{"formula": "Sc–Ir pair (neutral atoms, isolated)", "case": "lowest state found, head-on (180° c.m. scattering), c.m. energies", "xc": "scalar-relativistic ωB97M-V", "remark": "not checked against measurements; lacks spin-orbit coupling, which matters here", "minimum interatomic separation R_min in a collision at 1 eV [Å]": 1.597, "minimum interatomic separation R_min in a collision at 3 eV [Å]": 1.547, "minimum interatomic separation R_min in a collision at 10 eV [Å]": 1.436, "minimum interatomic separation R_min in a collision at 30 eV [Å]": 1.277, "minimum interatomic separation R_min in a collision at 100 eV [Å]": 1.057}
{"formula": "I–Tl pair (neutral atoms, isolated)", "case": "lowest state found, head-on (180° c.m. scattering), c.m. energies", "xc": "scalar-relativistic CCSD(T)", "remark": "not checked against measurements; lacks spin-orbit coupling, which matters here", "minimum interatomic separation R_min in a collision at 1 eV [Å]": 2.120, "minimum interatomic separation R_min in a collision at 3 eV [Å]": 2.032, "minimum interatomic separation R_min in a collision at 10 eV [Å]": 1.844, "minimum interatomic separation R_min in a collision at 30 eV [Å]": 1.601, "minimum interatomic separation R_min in a collision at 100 eV [Å]": 1.307}